At the r²SCAN level, the (101) facet of Zr4NbGa3 in I4/mcm (outermost layer Zr, subsurface Ga) shows a direction-averaged surface stress (tensile positive) of 1.1 N/m.
At the r²SCAN with HSE06 band edges level, Si_Al in grossite monocalcium dialuminate (Wyckoff position 8f (0.16, 0.09, 0.8), at the chemical potential limit most favorable to the defect) (remark: further charges may be stable) shows a defect formation energy at mid-gap of -0.46 eV.
According to r²SCAN+rVV10 with HSE06 band edges, F_S in gallium monosulfide in R-3m (remark: further charges may be stable) has a transition level (−1/+1) above Ev of 1.23 eV and a transition level (−1/+1) below Ec of 1.19 eV.
According to r²SCAN, a statistically disordered mixed crystal of Sn(O0.979Te0.021)2 in P42/mnm has a cell volume per atom of 12 A^3/atom.
At the r²SCAN level, interstitial Li diffusion in carborundum (4H, charge state +1) (remark: this method missed its lab check) shows a migration barrier in the (0 0 1) plane of 2.01 eV.
According to r²SCAN, the (0001) facet of Hf3ZrN4 in P63/mmc (outermost layer a half layer of Hf, subsurface N) has a direction-averaged surface stress (tensile positive) of 1.1 N/m.
At the HSE06 level, the (101) facet of InGeTaS5 in P-1 (outermost layer 3 S, subsurface InS2, from the bulk band edges) shows an IP of 6.1 eV.
At the r²SCAN level, the (100) facet of Mg3Ir3Si8 in F-43m (outermost layer a half layer of Mg, subsurface 4 Si and, on the other side, outermost layer a half layer of Mg, subsurface 2 Si) shows an average surface energy of the two slab faces of 1.48 J m⁻² and a mean direction-averaged surface stress (tensile positive) of 0.2 N/m.
According to r²SCAN, the (110) surface of Ca3Al2P4 in C2/c (ending in AlP over Ca) has a direction-averaged surface stress (tensile positive) of 0.9 N/m.
At the r²SCAN with HSE06 band edges level, Ni on Ga's site in AgGaSiS4 in I-4 (in the growth that favours it most) (remark: further charges may be stable) shows a defect formation energy at mid-gap of 0.38 eV.
At the r²SCAN+rVV10 with HSE06 band edges level, Al on Sn's site in CdSnAsP in I212121 shows an acceptor level (−1/0) above Ev of 0.03 eV and an acceptor level (−1/0) below Ec of 0.72 eV.
At the r²SCAN+U level, the (11-1) facet of SrV(AsO4)2 in C2/m (outermost layer O, subsurface Sr, from the bulk band edges) shows an electron affinity (EA) of 4.4 eV.
According to r²SCAN+U, the (100) facet of AlTiW2O8 in P-1 (outermost layer 3 O, subsurface O, from the bulk band edges) has an electron affinity (EA) of 4.0 eV.
At the r²SCAN with HSE06 band edges level, Eu_Ca in titanite-type CaGe2O5 in C2/c (at the allowed chemical potentials that minimize its formation energy) shows a defect formation energy at mid-gap of -0.61 eV.
According to r²SCAN, the (111) surface of Nd4MgIr in F-43m (ending in half a plane of Nd over 3 Nd and Mg3Ir and, on the other side, ending in half a plane of Nd over Nd) has an average surface energy of the two slab faces of 1.04 J m⁻² and a mean direction-averaged surface stress (tensile positive) of 0.6 N/m.
At the r²SCAN level, B on Ge's site next to S on Ge's site in diamond-cubic Ge in Fd-3m shows a complex binding energy for B_Ge^-1 + S_Ge^+2 ⇌ (B_Ge-S_Ge)^+1 (> 0 is attractive) of 0.36 eV and a complex binding energy for B_Ge^-1 + S_Ge^+1 ⇌ (B_Ge-S_Ge)^0 (> 0 is attractive) of 0.16 eV.